Sn2SSe (R-3m, rhombohedral), R-3m configuration, 50% heteroatomic pairs / DFT-PBEsol / energy relative to the R-3m order with 12% unlike pairs 0.045 meV/atom